amorphous In-Ga-Zn oxide (In:Ga:Zn = 2:1:3), O atom (bonded to 1 In and 3 Zn; 2.68 Å from the defect) at an O vacancy with one H 2.2 Å away (charge -1; as H on metal; the missing O was bonded to 1 Ga and 2 Zn; the metals nearest to the vacant site are In at 1.6 Å, In at 1.8 Å, Ga at 2.5 Å, Zn at 2.6 Å and Zn at 3.2 Å) by r2SCAN (remark: not checked against measurements; a learned potential made the glass; the structure isn't a minimum in HSE06; metals trap two of the electrons, and in HSE06 such forms are almost never as stable as charge +1; includes a lasting rearrangement of the glass; without the cell's charged background, about 0.2 eV higher per unit of positive charge; with the core hole its sign may differ) -> O 1s BE shift (initial state only) vs. mean O BE of the defect-free film 0.06 eV, change in the atom's initial-state O 1s binding energy on introducing the defect 0.13 eV
amorphous GaZnO_x (Ga/Zn = 1/1), O atom (neighbours Ga at 1.99 Å (which has 5 O), Zn at 2.00 Å (6 O), Zn at 2.04 Å (4 O), Ga at 2.05 Å (5 O)), pristine, quenched model 4 by r2SCAN (remark: not checked against measurements; a learned potential made the glass) -> O 1s BE shift (initial state only) vs. mean O BE of the defect-free film -0.85 eV
amorphous multicomponent oxide with In, Ga and Zn cations in a mole ratio of 1:4:1, O atom (bonded to 1 In and 2 Ga; 3.26 Å from the defect) at interstitial H (charge -1; as a hydroxyl; nearest metals Ga at 2.5 Å, Ga at 2.6 Å, In at 2.8 Å, Ga at 2.8 Å and Ga at 3.6 Å) by r2SCAN (remark: not checked against measurements; a learned potential made the glass; metals trap two of the electrons, and in HSE06 such forms are almost never as stable as charge +1; without the cell's charged background, about 0.2 eV higher per unit of positive charge; with the core hole its sign may differ) -> O 1s BE shift (initial state only) vs. mean O BE of the defect-free film -0.25 eV, change in the atom's initial-state O 1s binding energy on introducing the defect -0.01 eV
amorphous InGaZnO4 (a-InGaZnO4), O atom (neighbours Ga at 1.85 Å (which has 4 O), Zn at 2.01 Å (2 O), In at 2.11 Å (5 O); 3.26 Å from the defect) at an O vacancy with one H 2.2 Å away (charge -1; as H on metal; the missing O was bonded to 1 Ga and 2 Zn; the metals nearest to the vacant site are Zn at 1.6 Å, Ga at 1.7 Å, Zn at 1.7 Å, Zn at 2.7 Å and Zn at 3.3 Å) by r2SCAN (remark: not checked against measurements; a learned potential made the glass; it may ionize in a larger cell; metals trap two of the electrons, and in HSE06 such forms are almost never as stable as charge +1; without the cell's charged background, about 0.2 eV higher per unit of positive charge; with the core hole its sign may differ) -> O 1s BE shift (initial state only) vs. mean O BE of the defect-free film -0.02 eV, change in the atom's initial-state O 1s binding energy on introducing the defect -0.91 eV
amorphous Ga-Zn oxide (Ga:Zn = 1:5), O atom (bonded to 1 Ga and 2 Zn; 3.06 Å from the defect) at an O vacancy with one H 2.4 Å away (charge -1; as H on metal; the missing O was bonded to 4 Zn; the metals nearest to the vacant site are Zn at 1.6 Å, Zn at 1.6 Å, Zn at 1.8 Å, Zn at 2.3 Å and Zn at 3.2 Å) by r2SCAN (remark: not checked against measurements; a learned potential made the glass; the structure isn't a minimum in HSE06; it may ionize in a larger cell; metals trap two of the electrons, and in HSE06 such forms are almost never as stable as charge +1; without the cell's charged background, about 0.2 eV higher per unit of positive charge; with the core hole its sign may differ) -> O 1s BE shift (initial state only) vs. mean O BE of the defect-free film -0.33 eV, change in the atom's initial-state O 1s binding energy on introducing the defect 0.02 eV
amorphous InGaO_x (In/Ga = 2/1), O atom (bonded to 2 In and 1 Ga; 3.69 Å from the defect) at interstitial H (charge -1; as a hydroxyl; nearest metals In at 2.6 Å, In at 2.8 Å, In at 2.8 Å, In at 2.8 Å and Ga at 2.8 Å) by r2SCAN (remark: not checked against measurements; a learned potential made the glass; metals trap two of the electrons, and in HSE06 such forms are almost never as stable as charge +1; includes a lasting rearrangement of the glass; without the cell's charged background, about 0.2 eV higher per unit of positive charge; with the core hole its sign may differ) -> O 1s BE shift (initial state only) vs. mean O BE of the defect-free film 0.09 eV, change in the atom's initial-state O 1s binding energy on introducing the defect 0.35 eV
amorphous multicomponent oxide with In, Ga and Zn cations in a mole ratio of 3:1:1, O atom (bonded to 3 In and 1 Zn; 3.39 Å from the defect) at interstitial H (charge -1; as a hydroxyl; nearest metals Zn at 2.5 Å, In at 2.6 Å, In at 2.6 Å, Ga at 2.6 Å and In at 2.9 Å) by r2SCAN (remark: not checked against measurements; a learned potential made the glass; metals trap two of the electrons, and in HSE06 such forms are almost never as stable as charge +1; includes a lasting rearrangement of the glass; without the cell's charged background, about 0.2 eV higher per unit of positive charge; with the core hole its sign may differ) -> O 1s BE shift (initial state only) vs. mean O BE of the defect-free film -0.36 eV, change in the atom's initial-state O 1s binding energy on introducing the defect -0.41 eV
amorphous multicomponent oxide with In, Ga and Zn cations in a mole ratio of 2:3:1, O atom (bonded to 2 In and 2 Zn; 3.04 Å from the defect) at an O vacancy (charge +2; the missing O was bonded to 1 In and 2 Ga; nearest metals Ga at 2.3 Å, Ga at 2.4 Å, In at 2.6 Å, Zn at 2.8 Å and Ga at 3.1 Å) by r2SCAN (remark: not checked against measurements; a learned potential made the glass; includes a lasting rearrangement of the glass; without the cell's charged background, about 0.2 eV higher per unit of positive charge; with the core hole its sign may differ) -> O 1s BE shift (initial state only) vs. mean O BE of the defect-free film 0.11 eV, change in the atom's initial-state O 1s binding energy on introducing the defect 0.18 eV